tetragonal Ni5Cu (No. 123) / PBEsol+SOC / computed band gap: 0.00 eV
monoclinic Sn2PtSe6 (No. 12), ε_biax = -2% in the (001) plane / HSE06 hybrid DFT / computed band gap: 1.05 eV
tetragonal CsRbSnI6 (No. 119) / AM05 / computed band gap: 0.00 eV
rhombohedral NaScS2 (No. 166), uniaxial [11-20] strain of +1.5% / DFT (PBEsol) / computed band gap: 1.55 eV
TaMoAuAl5 (Pmm2), -0.5% biaxial strain in the (100) plane / r2SCAN meta-GGA / computed band gap: 0.00 eV
tetragonal hafnium dioxide / HSE06 hybrid DFT / computed band gap: 6.36 eV; vs expt.: HfO2 (phase not stated): band gap 5.8 eV
cubic NaCaTlGe (No. 216), fixed NaCaTlSn cell / EV93 / computed band gap: 0.00 eV
monoclinic Sn2SeSO10 (No. 5), under 3 GPa pressure / HSE06 hybrid DFT / computed band gap: 4.47 eV
tetragonal ZnCrSi4O10 (No. 130) / HSE06 hybrid DFT / computed band gap: 4.26 eV
hexagonal V4ZnAlC2 (No. 187), uniaxial [1-100] strain of +3% / HSE06 hybrid DFT / computed band gap: 0.00 eV
Ga4TeSe5 (C2), on the lattice of Sc4TeSe5 / HSE06 hybrid DFT / computed band gap: 0.00 eV
trigonal Ta2VS2Se4 (No. 156) / mBEEF / computed band gap: 0.00 eV